Simulation summary

ωB97M-V//ωB97X-D3(BJ) gives the gas-phase dissociation Sn(OH)(OiPr)⁺ → Sn(OiPr)⁺ + OH (remark: not checked against measurements) an E$_{diss}$ at 0 K of 1.60 eV. GGA-PBEsol predicts that Co at the Rh(111)/β-Si$_3$N$_4$(0001) coincidence interface (interfacial solute density of one atom per 1.56 nm², 25:3 surface cells in coincidence at 30°, Si$_3$N$_4$ side strained by 2% and 2%) (remark: the same calculation in r2SCAN missed its lab check; an idealized interface, with no sites tried inside the Si3N4) has a change in ideal work of separation per segregant atom, Rice-Wang thermodynamic model, segregant on the Rh fracture surface (negative if embrittling) of 0.01 eV. transition-state theory on r2SCAN+rVV10 predicts that the reaction Si-H* + Ru(EtCp)2 → Si-Ru(EtCp)* + EtCpH (Ru(EtCp)2 = bis(ethylcyclopentadienyl)ruthenium) on H-passivated 4H-SiC(0001) with one H atom per top-layer Si (surface cell area 0.98 nm², p = 10 Pa) (remark: this method missed its lab check on sticking probabilities; a lower path may exist; crowded by its periodic images; on the hexagonally stacked one of this polytype's two terraces; the saddle covers only part of the step; the saddle may be that of another motion) has a lg(r$_{net}$ / s⁻¹) per site, competing pathways excluded, T = 150 °C of -34.3, a lg(r$_{net}$ / s⁻¹) per site, competing pathways excluded, T = 250 °C of -27.8, a lg(r$_{net}$ / s⁻¹) per site, competing pathways excluded, T = 350 °C of -23.4 and a lg(r$_{net}$ / s⁻¹) per site, competing pathways excluded, T = 450 °C of -20.1. HSE gives O interstitial in amorphous Ga-Zn-O (Ga:Zn = 5:1) (at a site where it rests at charge 0 as a peroxide ion, with O bonded to Ga at 1.89 Å, and O bonded to Ga at 1.93 Å, Ga at 1.96 Å, Fermi level at the conduction band minimum, against ½O2) (remark: a learned potential made the glass; not checked against measurements, and a related check on crystals missed; one site in one model) a formation energy of the defect in the 0 charge state of 0.94 eV and a formation energy of the defect in the -2 charge state of -1.68 eV. r2SCAN+rVV10 + SOC gives substrate-free 1L-GaS with one adsorbed Bi atom (remark: its spin or shape changed in this method; such values missed their lab check) an ε(2+/+) − E$_v$ of -1.02 eV, an E$_c$ − ε(2+/+) of 3.82 eV, a vacuum-referenced (+2/+1) charge transition level of -7.51 eV, an ε(+/0) − E$_v$ of 1.04 eV, an E$_c$ − ε(+/0) of 1.76 eV and a vacuum-referenced (+1/0) charge transition level of -5.45 eV. r²SCAN gives an O atom (bonded to 2 In and 1 Ga; 3.12 Å from the defect) at an O vacancy (charge 0; the missing O was bonded to 2 Ga and 1 Zn; nearest metals Ga at 1.6 Å, Ga at 1.6 Å, Zn at 2.4 Å, Zn at 3.2 Å and Zn at 3.6 Å) in amorphous In-Ga-Zn oxide (In:Ga:Zn = 1:1:2) (remark: such values missed their lab check; a learned potential made the glass) a C_Q (e²qQ/h) of ¹⁷O of 5.54 MHz and an asymmetry η$_Q$ of the quadrupole coupling tensor of 0.38. r2SCAN with HSE06 band edges predicts that an antimony atom occupying a hafnium lattice site (Sb$_{\mathrm{Hf}}$) in triclinic HfZrO$_4$ [P$\bar{1}$, no. 2] (ordered phase of the alloy, optimal growth conditions for incorporation, chemical potentials of -0.57 eV (Sb) and -7.48 eV (Hf) relative to their elemental references) (remark: not checked against measurements) has a ΔE$_f$(q = +1) with the Fermi energy at the VBM of -2.07 eV, a ΔE$_f$(q = 0) with the Fermi energy at the VBM of 1.30 eV, a ΔE$_f$(q = -1) with the Fermi energy at the VBM of 4.20 eV and a midgap formation energy of 0.62 eV. harmonic transition-state theory on r2SCAN+rVV10//rev-vdW-DF2 gives the reaction Ir(EtCp)(cod)* → Ir(cyclo[CCH2CH2CHCHCH2CH2CH])(EtCp)* + H* on Ir(111) precovered with 1.2 (EtCp) per nm² (1.61 nm² cell, cod: 1,5-cyclooctadiene) (remark: the same calculation in rev-vdW-DF2 missed its lab check on clean surfaces' barriers; may be too fast, as any rise to the separated fragments isn't counted) a log10 of the forward rate constant in s⁻¹ at 200 °C of 7.5, a log10 of the forward rate constant in s⁻¹ at 300 °C of 8.4 and a log10 of the forward rate constant in s⁻¹ at 400 °C of 9.1. RPBE//rev-vdW-DF2 gives *CH$_3$CH$_2$CH$_2$ → *CH$_3$CHCH$_2$ + *H over W(110) an activation energy from the adsorbed reactant of 0.31 eV. PW6B95-D3(BJ)//ωB97X-D3(BJ) gives the gas-phase reaction Al(CH3CH(CH3)O)(CH3)2 + Si(OH)2(OSiH3)2 → Al(OSi(OH)(OSiH3)2)(CH3CH(CH3)O)(CH3) + CH4 (second reactant: a molecular model of a geminal silanol; surface modeled: silica) (remark: not checked against measurements) a singlet TS enthalpy relative to isolated reactants (T = 298 K) of -46.2 kJ mol⁻¹. HSE06 on r2SCAN geometries gives an In atom (neighbours O at 2.09, 2.17, 2.19, 2.32, 2.34 and 2.38 Å; nearest metal Ga at 2.99 Å; 5.09 Å from the defect) at an O vacancy holding one H (charge 0; as H on metal; the missing O was bonded to 2 In and 1 Zn; nearest metals Zn at 1.7 Å, In at 2.3 Å, In at 2.4 Å, Ga at 3.2 Å and Ga at 3.7 Å) in a-InGaZnO$_4$ at a low density of 4.75 g/cm³ (remark: a learned potential made the glass; this form is never the stable one in HSE06) an atomic s spin population ρ$_s$ in the PAW sphere of 0.005 electrons, a p-electron spin moment of the atom within its PAW sphere of 0.003 electrons and a d-orbital spin population in the atom's PAW sphere of 0.001 electrons. r2SCAN-D4//ωB97X-D3(BJ) predicts that the gas-phase dissociative ionization e⁻ + GeCl(NMe2)2 → Ge(NMe2)2⁺ + Cl + 2 e⁻ (remark: not checked against measurements) has a thermochemical threshold E$_{th}$(0 K) of 9.54 eV. CCSD(T)//ωB97X-D3(BJ) predicts that the splitting of a free GeClBr molecule into neutral GeBr and Cl fragments (remark: not checked against measurements) has a BDE at 0 K of 3.97 eV. scalar-relativistic r2SCAN predicts that an isolated pair of neutral Cr and Fe atoms (lowest electronic state found, positive if the Fe end is positive) has a dipole at 1.1 Å internuclear separation of -0.79 D, a dipole at 1.2 Å internuclear separation of -0.94 D, a dipole at 1.3 Å internuclear separation of -0.88 D, a dipole at 1.4 Å internuclear separation of -0.83 D, a dipole at 1.5 Å internuclear separation of -0.82 D and a dipole at 1.6 Å internuclear separation of -0.83 D. B3LYP-D4/C-PCM with no outer waters gives the [Au(C$_2$H$_3$N$_3$)(OH)(H$_2$O)$_2$]²⁺ complex in water (square planar, singlet, ligand bound by 1 ring N, protonated at ring N; ligand, in any protonation state: 1,2,4-triazole) a highest ν$_{harm}$ of 3721 cm-1. PBE0-D3(BJ)//ωB97X-D3(BJ) gives gaseous Ru(PhEt) (name: (ethylbenzene)ruthenium) (remark: not checked against measurements) a vertical IP of 6.11 eV, an IE_ad of 6.06 eV, a vertical electron affinity (VEA) of 0.40 eV, an AEA of 0.45 eV and a vertical detachment energy of the anion of 0.41 eV.